Computed values

LiNbIr6 [Fm-3m] by r2SCAN → magnetization M 0.00 μ_B/atom
Na2PbNiO4 [C2/c] by r2SCAN+U → B0 98 GPa
BaSrSnS3 [P3m1] by r2SCAN+rVV10 → mass per unit volume 4.32 g cm⁻³, energy above the lowest-energy combination of other phases 106 meV per atom, cohesive energy per atom 4.55 eV/atom
Sc5GeS4 [I4/m] by r2SCAN → mass per unit volume 3.85 g cm⁻³, energy above the lowest-energy combination of other phases 5 meV per atom, cohesive energy per atom 5.49 eV/atom, density of states at the Fermi level 0.41 per eV per atom
LaNiSb [F-43m], (100) facet, nonmagnetic calculation by r2SCAN → γ_surf 0.85 J/m2
Cr4Ti5GeO18 [P-1] by HSE06, on the structure from r2SCAN+U → ion-clamped dielectric constant 5.30
Sr3GeO [Pnma], carriers: both by HSE06 → valence-band Nv*K* at the HSE06 level 1.4, assured valence-band Fermi surface complexity factor Nv*K* from HSE06 1.4, smallest HSE06 direct gap between the top two valence bands near the band edge 0.02 eV, heavier-carrier mean m* from HSE06 0.30 m_e
MgGa2SiAs4 [Pmn2_1], (110) facet by r2SCAN+rVV10 → ionisation energy 5.31 eV
Cu8Al2Si [C2/m] by r2SCAN → ωp,mid/ωp,max (principal values) 0.99, solar-weighted absorptance of a planar surface 27 %, T_vis (daylight, 10 nm thick film) 31 %, −ε′/ε″ (633 nm) 0.66, reflectance R at λ = 633 nm 63 %, ΔR between polarizations at 633 nm 6 points
Li3Pb2Lu3Te8 [R-3m] by HSE06 → computed band-gap energy 0.00 eV
Cu2HgSiSe2S2 [C2] by r2SCAN → shear modulus 28 GPa, Young's modulus of elasticity 74 GPa
HfTi2 [P6/mmm] by r2SCAN → B0 105 GPa
Li2Cd3GeTe3SeS2 [P1] by r2SCAN+rVV10 (remark: with spin-orbit coupling) → energy above the lowest-energy combination of other phases 41 meV per atom
Zr2TaNb6Pb [P4/nmm] by r2SCAN → formation energy per atom -0.03 eV/atom
Ba4Cu2Sc2O9 [Fmmm] by r2SCAN+U → shear modulus 47 GPa, Young's modulus of elasticity 122 GPa
InGa2Sb3 [Cc] by r2SCAN+rVV10 → B0 52 GPa
KBaCu2Sb2 [Pnnm], (100) surface by r2SCAN+rVV10 → γ_surf 0.73 J/m2
BaCaIr4 [F-43m], (110) surface by r2SCAN → workfunction 3.60 eV
Fe4WO9 [P-1] by r2SCAN+U → lowest optical phonon frequency at Γ -89 cm^-1
GeAsH [P3m1] by r2SCAN+rVV10 → computed Kane energy parameter of the lowest vertical band-to-band transition 15.62 eV
Cs2NiSe16 [P42/nbc] by HSE06 → computed Eg^dir 1.80 eV
ScAl3N4 [Pmn2_1] by PBEsol's bands and phonons, by Fröhlich's formula → Fröhlich α (greater of the electron and hole values) 2.2
Sr3La2Al2O7(O2)2 [C2/c] by r2SCAN → atomic volume 13.0 Å3/atom
CuBO2 [I-4m2], temperature: 300, grain: 20, mass of: B, mass: 27.0 by Boltzmann equation in r2SCAN+U, with B's mass set to 27 → orientation-averaged lattice thermal conductivity κ_lat with boundary scattering in 20 nm grains and a modified mass for one element (r²SCAN+U, BTE, T = 300 K) 24.39 W/m·K